## normal Si-Si bond near the interface between Si(001) and Si$_{4}$O$_{5}$N$_{2}$, 1.0 Å into the Si from interface 1, total charge 0, reaction: Si-Si + H2 → Si-H + H-Si
HSE06 hybrid DFT results
remark: one path at one site in one model; not checked against measurements
activation energy of the forward reaction: 2.21 eV
energy of the transition state relative to the final state: 1.73 eV
reaction energy ΔE$_{r}$ (E$_{FS}$ − E$_{IS}$): 0.48 eV

## O-vacancy defect near the interface of an amorphous Al$_{2}$O$_{3}$ film on amorphous In$_{3}$GaZn$_{2}$O$_{8}$, 1.3 Å into the amorphous Al2O3 from interface 1, total charge +2, reaction: H in the O vacancy + H on a nearby anion → the vacancy + H2
HSE06 hybrid DFT results
remark: one path at one site in one model; an end point may not be fully relaxed; may include a change elsewhere in the stack; the path dips below its start; not checked against measurements
activation energy of the forward reaction: 0.09 eV
reaction energy ΔE$_{r}$ (E$_{FS}$ − E$_{IS}$): -0.29 eV

## an O vacancy near the interface of HfO2/SiO2 on Si0.75Ge0.25(001) strained to Si, 0.3 Å into the Si0.75Ge0.25 from interface 1, the upper (001) face of Si0.75Ge0.25 against SiO2, total charge 0, reaction: Si-Si + H2O → Si-OH + H-Si
HSE06 hybrid DFT results
remark: one path at one site in one model; not checked against measurements
activation energy of the forward reaction: 3.30 eV
energy of the transition state relative to the final state: 1.69 eV
reaction energy ΔE$_{r}$ (E$_{FS}$ − E$_{IS}$): 1.61 eV

## germanium dangling bond back-bonded to three germanium atoms near the interface of GeO$_{2}$ with Ge(001), 0.9 Å into the Ge from interface 1, total charge 0, reaction: Ge-H + H2O → Ge-OH + H2
r2SCAN meta-GGA results
remark: one path at one site in one model; not checked against measurements
activation energy of the forward reaction: 1.76 eV

## single oxygen vacancy near the interface between (100)-oriented orthorhombic Hf$_{0.5}$Zr$_{0.5}$O$_{2}$ and the amorphous Al$_{2}$O$_{3}$ beneath it, 0.7 Å into the amorphous Al2O3 from interface 1, total charge +1, reaction: H in the O vacancy → the vacancy + H on a nearby anion
r2SCAN meta-GGA results
remark: one path at one site in one model; not checked against measurements
activation energy of the forward reaction: 3.63 eV
energy of the transition state relative to the final state: 0.35 eV
reaction energy ΔE$_{r}$ (E$_{FS}$ − E$_{IS}$): 3.28 eV

## single oxygen vacancy near the interface between (100)-oriented orthorhombic Hf$_{0.5}$Zr$_{0.5}$O$_{2}$ and the amorphous SiO$_{2}$ beneath it, 1.8 Å into the amorphous SiO2 from interface 1, total charge 0, reaction: Si-Si + H2O → Si-OH + H-Si
RPBE results
remark: one path at one site in one model; the bonds that change differ from those named; not checked against measurements
activation energy of the forward reaction: 2.22 eV
energy of the transition state relative to the final state: 1.45 eV
reaction energy ΔE$_{r}$ (E$_{FS}$ − E$_{IS}$): 0.77 eV

## N3≡Si• dangling bond near the Si$_{3}$N$_{4}$/GaN polar-face interfaces, 5.1 Å into the amorphous Si3N4 from interface 2, the N face, (000-1), of GaN against Si3N4, total charge 0, reaction: Si-H + HF → Si-F + H2
HSE06 hybrid DFT results
remark: one path at one site in one model; not checked against measurements
activation energy of the forward reaction: 1.75 eV
energy of the transition state relative to the final state: 0.75 eV
reaction energy ΔE$_{r}$ (E$_{FS}$ − E$_{IS}$): 1.00 eV

## N dangling bond (backed by two Si and one Ga) near the interface of Si$_{3}$N$_{4}$ on the polar faces of Al$_{0.25}$Ga$_{0.75}$N, 1.1 Å into the amorphous Si3N4 from interface 1, the metal face, (0001), of Al0.25Ga0.75N against Si3N4, total charge 0, reaction: N-H + H′2 → N-H′ + HH′
HISS results
remark: one path at one site in one model; an end point may not be fully relaxed; more than one step, with one saddle converged; the path dips below its start; not checked against measurements
activation energy of the forward reaction: 1.87 eV

## threefold-coordinated Si atom bonded to two N and one O, close to the Si$_{2}$N$_{2}$O/Si(001) interface, 3.5 Å into the amorphous Si2N2O from interface 1, total charge +1, reaction: among the atoms of Si-H + H on an anion, a step that breaks O-H and forms H-H
HSE06 hybrid DFT results
remark: one path at one site in one model; a more direct path may be much lower; the H2 is bound to the site; not checked against measurements
activation energy of the forward reaction: 0.67 eV

## interfacial Si dangling bond (O₂Si back-bonds) at the Si(110)/SiO$_{2}$ interface, 1.4 Å into the amorphous SiO2 from interface 1, total charge +1, reaction: Si-H + H on an anion → bare Si + H2
HISS results
remark: one path at one site in one model; the same calculation in HSE06 missed its lab check
activation energy of the forward reaction: 0.56 eV
energy of the transition state relative to the final state: 0.41 eV
reaction energy ΔE$_{r}$ (E$_{FS}$ − E$_{IS}$): 0.15 eV

## regular As-As bond near the Al$_{2}$O$_{3}$/As-terminated In$_{0.5}$Ga$_{0.5}$As(001) interface, 1.2 Å into the In0.5Ga0.5As from interface 1, the upper As-terminated (001) face of In0.5Ga0.5As against Al2O3, total charge 0, reaction: among the atoms of As-As + HF, a step that breaks As-As, Al-O and F-H and forms As-As, As-H, Al-F and Al-F
r2SCAN+rVV10 results
remark: one path at one site in one model; a more direct path may be much lower; an end point may not be fully relaxed; the path dips below its start; not checked against measurements
activation energy of the forward reaction: 0.30 eV

## an N dangling bond (backed by three Ga) near the interface of SiO2 on the polar faces of GaN, 1.0 Å into the GaN from interface 2, the N face, (000-1), of GaN against SiO2, total charge 0, reaction: N• + H2 → N-H + H
LC-ωPBE results
remark: one path at one site in one model; the reactants have a lower arrangement; not checked against measurements
activation energy of the forward reaction: 0.50 eV

## non-defect Zn-O bond near the interface of a-InGaZn$_{4}$O$_{7}$ covered by a-Al$_{2}$O$_{3}$, 0.2 Å into the amorphous Al2O3 from interface 1, total charge 0, reaction: Zn-O + H2O → Zn-OH + H-O
HSE06 hybrid DFT results
remark: one path at one site in one model; not checked against measurements
activation energy of the forward reaction: 1.45 eV
energy of the transition state relative to the final state: 1.29 eV
reaction energy ΔE$_{r}$ (E$_{FS}$ − E$_{IS}$): 0.16 eV

## O-vacancy defect near the interface of an amorphous HfO$_{2}$ film on amorphous InGaZn$_{4}$O$_{7}$, 6.6 Å into the amorphous InGaZn4O7 from interface 2, total charge +1, reaction: H in the O vacancy → the vacancy + H on a nearby anion
r2SCAN meta-GGA results
remark: one path at one site in one model; an end point may not be fully relaxed; the path dips below its start; not checked against measurements
activation energy of the forward reaction: 1.27 eV

## a Si dangling bond (backed by two Si and one O) near the interface of HfO2 on Si(001), 0.4 Å into the Si from interface 1, the upper (001) face of Si against HfO2, total charge 0, reaction: Si• + H2 → Si-H + H
LC-ωPBE results
remark: one path at one site in one model; the released atom ends up bonded, not free; an end point may not be fully relaxed; more than one step, with one saddle converged; the same calculation in HSE06 missed its lab check
activation energy of the forward reaction: 0.73 eV

## non-defect Hf-O bond near the interface of a-SiO$_{2}$ covered by a-HfO$_{2}$, 2.1 Å into the amorphous HfO2 from interface 1, total charge 0, reaction: among the atoms of Hf-O + NH3, a step that breaks Hf-O, Hf-O, Hf-O, Hf-O, Hf-O, Hf-O, Hf-O and N-H and forms Hf-O, Hf-N, Hf-O and O-H
HISS results
remark: one path at one site in one model; a more direct path may be much lower; an end point may not be fully relaxed; more than one step, with one saddle converged; not checked against measurements
activation energy of the forward reaction: 2.64 eV
energy of the transition state relative to the final state: 0.06 eV

## near-interface trivalent silicon (two Si back bonds, one O back bond), HfO$_{2}$/SiO$_{2}$ bilayer on Si(001), 0.5 Å into the Si from interface 4, the lower (001) face of Si against SiO2, total charge 0, reaction: Si-H + HCl → Si-Cl + H2
r2SCAN+rVV10 results
remark: one path at one site in one model; not checked against measurements
activation energy of the forward reaction: 0.93 eV
energy of the transition state relative to the final state: 1.22 eV
reaction energy ΔE$_{r}$ (E$_{FS}$ − E$_{IS}$): -0.29 eV

## Si dangling bond back-bonded to three C atoms near the SiO$_{2}$/4H-SiC(11-20) interface, 0.8 Å into the 4H-SiC from interface 2, total charge 0, reaction: Si-H → H in one of that atom's back bonds
HSE06 hybrid DFT results
remark: one path at one site in one model; this method missed its lab check
activation energy of the forward reaction: 3.43 eV
energy of the transition state relative to the final state: 0.21 eV
reaction energy ΔE$_{r}$ (E$_{FS}$ − E$_{IS}$): 3.23 eV

## In DB (neighbors: 2 P, 1 O) near the HfO$_{2}$/InP(001) interface (In-terminated InP), 0.9 Å into the InP from interface 2, the lower cation-terminated (001) face of InP against HfO2, total charge 0, reaction: In• + H2 → In-H + H
r2SCAN+rVV10 results
remark: one path at one site in one model; the released atom ends up bonded, not free; not checked against measurements
activation energy of the forward reaction: 1.75 eV
energy of the transition state relative to the final state: 0.48 eV
reaction energy ΔE$_{r}$ (E$_{FS}$ − E$_{IS}$): 1.28 eV

## vacant O site near the interface of amorphous Al$_{2}$O$_{3}$ on bixbyite-phase In$_{2}$O$_{3}$(001), 2.5 Å into the bixbyite In2O3 from interface 2, total charge 0, reaction: the O vacancy + H2 → 2 H on its cations
HSE06 hybrid DFT results
remark: one path at one site in one model; not checked against measurements
activation energy of the forward reaction: 0.34 eV
energy of the transition state relative to the final state: 1.37 eV
reaction energy ΔE$_{r}$ (E$_{FS}$ − E$_{IS}$): -1.04 eV

## an N dangling bond (backed by three Ga) near the interface of Al2O3 on GaN(0001), 1.0 Å into the GaN from interface 2, the N face, (000-1), of GaN against Al2O3, total charge 0, reaction: N• + H2 → N-H + H
r2SCAN+rVV10 results
remark: one path at one site in one model; the start is hardly a minimum; not checked against measurements
activation energy of the forward reaction: 0.00 eV
reaction energy ΔE$_{r}$ (E$_{FS}$ − E$_{IS}$): -0.50 eV

## O-vacancy defect near the interface of an amorphous HfO$_{2}$ film on amorphous In$_{3}$GaZn$_{2}$O$_{8}$, 0.0 Å into the amorphous HfO2 from interface 2, total charge +1, reaction: H in the O vacancy → the vacancy + H on a nearby anion
HISS results
remark: one path at one site in one model; the reactants have a lower arrangement; not checked against measurements
activation energy of the forward reaction: 1.49 eV

## an N dangling bond (backed by two Si) near the interface of Si3N4 on Si(001), 0.1 Å into the amorphous Si3N4 from interface 1, total charge +1, reaction: N-H → bare N + H in a nearby bond
HSE06 hybrid DFT results
remark: one path at one site in one model; a carrier stays in the bands, so the reacting atoms have another charge; not checked against measurements
activation energy of the forward reaction: 2.53 eV
energy of the transition state relative to the final state: 0.75 eV
reaction energy ΔE$_{r}$ (E$_{FS}$ − E$_{IS}$): 1.78 eV

## regular Al-O bond near the interface of Al2O3 on Al0.25Ga0.75N(0001), 1.6 Å into the amorphous Al2O3 from interface 1, the Ga face, (0001), of Al0.25Ga0.75N against Al2O3, total charge 0, reaction: among the atoms of Al-O + HF, a step that breaks O-Al, Al-F, O-H and Al-F and forms O-H, O-Al, Al-F and Al-F
HSE06 hybrid DFT results
remark: one path at one site in one model; a more direct path may be much lower; not checked against measurements
activation energy of the forward reaction: 2.43 eV
energy of the transition state relative to the final state: 0.35 eV